Computed values

Bi2TeO6 (space group Aea2, no. 41), (001) in-plane biaxial strain of -1.5% by DFT-r2SCAN -> maximum first-shell O–neighbour separation r_max 2.358 angstrom, out-of-plane strain ε⊥ for the (001) orientation 0.818 %
Co2Mn3 (space group C2/m, no. 12) by MACE-MPA-0 (machine-learned potential) (remark: not the ground state) -> cell volume per atom 10.8 Å³ per atom
NaHg2GaS4 (space group Ama2, no. 40) by optB88-vdW -> effective mass of electrons 0.09 mₑ
Ta3Nb2Rh (space group P4/mmm, no. 123), +1.5% biaxial (001) strain at constant perpendicular cell length by MACE-MPA-0 (machine-learned potential) -> strain-induced change in total energy 11.71 meV atom⁻¹, mean in-plane stress σ∥ (positive = tensile) 6.810 GPa
Ni2BiCuIn8 (space group P422, no. 89) by DFT-PBEsol -> mean density of states in a window of roughly ±0.4 eV centred on EF 0.459 states/eV per atom
ordered Cd0.5Zn0.5Te (space group P3m1, no. 156) by DFT-PBEsol -> cell volume per atom 31.1 Å³ per atom
HfW2O8 (space group P-3m1, no. 164), +2% biaxial (0001) strain at constant perpendicular cell length by DFT (LDA) -> calculated band gap Eg 3.41 eV
Cu3Ge (space group Pm-3m) by DFT-r2SCAN -> mean density of states in a window of roughly ±0.2 eV centred on EF 0.296 states/eV per atom, average Fermi velocity 10.35 10⁵ m/s
Pt4NiCu3 (space group P4/mmm, no. 123), +3% uniaxial deformation along [100] by DFT-r2SCAN -> magnetic moment 0.24 μB/atom
ordered HgMnSe0.5Te1.5 (space group P3m1, no. 156), lattice fixed to that of Hg2Zn2SeTe3 by PBEsol+DMFT -> calculated band gap Eg 0.30 eV
TaTiRu2 (space group Pmma, no. 51), (010) in-plane biaxial strain of +1.5% by DFT-PBEsol -> mean density of states in a window of roughly ±0.2 eV centred on EF 0.617 states/eV per atom, strain-induced change in total energy 7.628 meV atom⁻¹, mean in-plane stress σ∥ (positive = tensile) 5.598 GPa
Mn12Si5 (space group R32) by DFT-PBEsol -> calculated band gap Eg 0.00 eV
MgFe2B2 (space group I4/mmm, no. 139) by DFT-r2SCAN (remark: not the ground state) -> magnetic moment 0.57 μB/atom
Ta2SnSe4 (space group Imm2), +3.6% biaxial strain in the (100) plane, other dimensions held by SevenNet-0 (machine-learned potential) -> strain-induced change in total energy 16.79 meV atom⁻¹, mean in-plane stress σ∥ (positive = tensile) 2.647 GPa
MnTiF6 (space group Fm-3m, no. 225), (111) in-plane biaxial strain of -0.5% by optB88-vdW -> magnetic moment 0.62 μB/atom
ScBi2Sb (space group Cmc21) by DFT-PBEsol (remark: without LO-TO splitting) -> top zone-centre optical mode 208 cm^-1
Ti3Nb2V2N7 (space group R3m, no. 160), pressure: 20 GPa by DFT (LDA) -> mean density of states in a window of roughly ±0.4 eV centred on EF 0.539 states/eV per atom
ordered SnW0.5Mo0.5S4 (space group P3m1, no. 156) by MACE-MPA-0+D3(BJ) (machine-learned potential) -> cell volume per atom 19.4 Å³ per atom
Cs3Fe2NiF9 (space group C2, no. 5) by PBE+U -> maximum atom-resolved spin moment 3.770 μ_B
SrHOF (space group P63mc, no. 186), shear strain of +4.5% between the [1-100] and [11-20] directions by DFT-PBEsol -> strain-induced change in total energy 1.606 meV atom⁻¹, shear stress τ 0.864 GPa
MnRu2PtNi4 (space group P4/mmm, no. 123), lattice fixed to that of MnCo2PtNi4 by DFT-PBEsol -> avg. NN distance rNN 2.491 angstrom, mean distance d_avg of the 12 nearest atoms from the Ru site 2.514 angstrom
Si3N (space group Cmmm, no. 65), pressure: 3 GPa by r2SCAN+rVV10 -> length of lattice vector a 6.688 angstrom, b-axis length 11.49 angstrom, lattice constant c 5.101 angstrom, theoretical density 1.665 g/cm3, avg. NN distance rNN 1.926 angstrom, shortest N–neighbor distance in the first coordination shell 1.117 angstrom
Cr4Co2CAs (space group P-3m1, no. 164) by DFT (LDA) (remark: doubtful: it includes the strain energy of another functional's geometry) -> formation enthalpy 0.19 eV atom⁻¹
ordered BaCaZnAs0.5P0.5Bi (space group Cm, no. 8) by MACE-MPA-0+D3(BJ) (machine-learned potential) -> lowest zone-centre optic mode frequency (negative when imaginary) 44.64 cm^-1